Calculated properties

Task: estimate the LDA (VWN) result for BiInAgNi$_3$ [P3m1, trigonal].
Answer: density of states within about 0.2 eV of the Fermi level 0.439 states/eV per atom

Task: estimate the DFT (PBEsol) result for AgNi$_2$Ti [Fm$\bar{3}$m, cubic].
Answer: density of states within about 0.2 eV of the Fermi level 0.938 states/eV per atom and mean Fermi velocity 3.395 10⁵ m/s

Task: estimate the DFT (PBE) result for LiAg2 [Fd-3m] (-2% biaxial strain in the (001) plane).
Answer: density of states within about 0.2 eV of the Fermi level 0.319 states/eV per atom, energy relative to the unstrained cell 3.536 meV/atom and mean in-plane stress, positive in tension -1.507 GPa

Task: estimate the r2SCAN+rVV10 result for VNdO$_3$ [Pm$\bar{3}$m, cubic] (at 3 GPa).
Answer: density of states within about 0.2 eV of the Fermi level 1.415 states/eV per atom, spin polarisation near the Fermi level 99.29 % and largest spin moment on one atom 3.086 μB

Q: What does DFT (PBE) give for TiNbC2 [R-3m]?
A: The density of states within about 0.2 eV of the Fermi level is 0.323 states/eV per atom and the mean Fermi velocity is 6.099 10⁵ m/s.

Q: What does DFT-LDA give for MoAsI [R3m] (+2% uniaxial strain along [1-100], other dimensions held)?
A: The density of states within about 0.2 eV of the Fermi level is 0.253 states/eV per atom, the mean Fermi velocity is 3.391 10⁵ m/s, the energy relative to the unstrained cell is 4.405 meV/atom and the uniaxial stress, positive in tension is 3.020 GPa.

Task: estimate the DFT-LDA result for AlRuAuPt [Pmmm, orthorhombic] (at 9 GPa).
Answer: density of states within about 0.2 eV of the Fermi level 0.831 states/eV per atom and mean Fermi velocity 3.918 10⁵ m/s

In the lab, Co (P63/mmc) shows an ordered moment of 1.72 μB (for Co, 0 K, neutron diffraction).
Q: What does DFT (PBEsol) give for alpha-Co?
A: The density of states within about 0.2 eV of the Fermi level is 0.884 states/eV per atom, the spin polarisation near the Fermi level is -63.89 % and the largest spin moment on one atom is 1.649 μB.

Task: estimate the DFT-LDA result for MoVN$_2$ [P$\bar{3}$m1, trigonal].
Answer: density of states within about 0.2 eV of the Fermi level 0.454 states/eV per atom and mean Fermi velocity 5.113 10⁵ m/s

Q: What does DFT (PBE) give for In$_2$SbBi [P2$_1$/m, monoclinic] (+1.6% (001) biaxial strain)?
A: The density of states within about 0.2 eV of the Fermi level is 0.294 states/eV per atom and the mean in-plane stress, positive in tension is 0.586 GPa.

Task: estimate the DFT (PBEsol) result for AlGaNAs [R3m, rhombohedral].
Answer: density of states within about 0.2 eV of the Fermi level 0.337 states/eV per atom

Experimentally, unstrained Fe0.5Ni0.5 (alloy, Fm-3m) has an ordered moment of 2.6 μB (for Fe, neutron diffraction and magnetometry).
Q: What does vdW-DF give for FeNi [P4/nmm, tetragonal] (+2% (110) biaxial strain)?
A: The density of states within about 0.2 eV of the Fermi level is 0.899 states/eV per atom, the mean Fermi velocity is 3.070 10⁵ m/s, the spin polarisation near the Fermi level is -51.01 % and the largest spin moment on one atom is 2.589 μB.